Computed values

1. tetragonal Pt1 Sb1 Sr1 [I4_1md]: r2SCAN 300 K resistivity of 8-nm-wide square nanowires calculated with the r²SCAN functional 56.6 uOhm cm
2. hexagonal Cu1 La1 Zn4 [P-6m2]: r2SCAN 300 K resistivity of 8-nm-wide square nanowires calculated with the r²SCAN functional 28.9 uOhm cm
3. CaNi2P2 [I4/mmm]: r2SCAN 300 K resistivity of 8-nm-wide square nanowires calculated with the r²SCAN functional 20.4 uOhm cm, phonon-limited resistivity–density product at 300 K 72.9 μΩ cm g/cm³
4. hexagonal Bi2 Pt1 Zr6 [P-62m]: r2SCAN 300 K resistivity of 8-nm-wide square nanowires calculated with the r²SCAN functional 26.6 uOhm cm
5. tetragonal Ba2 Hg1 [I4/mmm]: r2SCAN 300 K resistivity of 8-nm-wide square nanowires calculated with the r²SCAN functional 49.5 uOhm cm
6. tetragonal Al1 Na1 Sn1 [P4/nmm]: r2SCAN 300 K resistivity of 8-nm-wide square nanowires calculated with the r²SCAN functional 71.8 uOhm cm
7. La2PSe [R-3m]: r2SCAN 300 K resistivity of 8-nm-wide square nanowires calculated with the r²SCAN functional 44.5 uOhm cm
8. hexagonal N1 Os4 Re3 [P-6m2]: r2SCAN 300 K resistivity of 8-nm-wide square nanowires calculated with the r²SCAN functional 23.1 uOhm cm
9. tetragonal Ge3 La1 Pd1 [I4mm]: r2SCAN 300 K resistivity of 8-nm-wide square nanowires calculated with the r²SCAN functional 26.9 uOhm cm
10. cubic Nb2 Os1 Tc1 [Fm-3m]: r2SCAN 300 K resistivity of 8-nm-wide square nanowires calculated with the r²SCAN functional 40.0 uOhm cm
11. MAX-phase Zr2InN: r2SCAN 300 K resistivity of 8-nm-wide square nanowires calculated with the r²SCAN functional 48.5 uOhm cm
12. TiBeC [P-6m2]: r2SCAN 300 K resistivity of 8-nm-wide square nanowires calculated with the r²SCAN functional 65.5 uOhm cm
13. hexagonal Ba1 Pt1 Sb1 [P6_3/mmc]: r2SCAN 300 K resistivity of 8-nm-wide square nanowires calculated with the r²SCAN functional 54.5 uOhm cm
14. D023 Pd3In: r2SCAN 300 K resistivity of 8-nm-wide square nanowires calculated with the r²SCAN functional 42.8 uOhm cm
15. hexagonal C1 Ga1 V2 [P6_3/mmc]: r2SCAN 300 K resistivity of 8-nm-wide square nanowires calculated with the r²SCAN functional 26.8 uOhm cm
16. cubic Ca2 Co1 H6 Rh1 [Fm-3m]: r2SCAN 300 K resistivity of 8-nm-wide square nanowires calculated with the r²SCAN functional 8.7 uOhm cm
17. rhombohedral Ba2 N1 [R-3m]: r2SCAN 300 K resistivity of 8-nm-wide square nanowires calculated with the r²SCAN functional 74.2 uOhm cm
18. Mg3In2N [P-3m1]: r2SCAN 300 K resistivity of 8-nm-wide square nanowires calculated with the r²SCAN functional 25.7 uOhm cm
19. hexagonal Ac1 I1 [P6_3/mmc]: r2SCAN 300 K resistivity of 8-nm-wide square nanowires calculated with the r²SCAN functional 40.2 uOhm cm
20. tetragonal B2 C1 Ca1 Pd2 [I4/mmm]: r2SCAN 300 K resistivity of 8-nm-wide square nanowires calculated with the r²SCAN functional 52.2 uOhm cm
21. Heusler LiAg2In: r2SCAN 300 K resistivity of 8-nm-wide square nanowires calculated with the r²SCAN functional 19.5 uOhm cm
22. tetragonal Cu2 K1 Te2 [I4/mmm]: r2SCAN 300 K resistivity of 8-nm-wide square nanowires calculated with the r²SCAN functional 35.1 uOhm cm
23. RbKCu4Si2 [R-3m]: r2SCAN 300 K resistivity of 8-nm-wide square nanowires calculated with the r²SCAN functional 20.7 uOhm cm
24. tetragonal Mg1 Pd1 [P4/mmm]: r2SCAN 300 K resistivity of 8-nm-wide square nanowires calculated with the r²SCAN functional 12.2 uOhm cm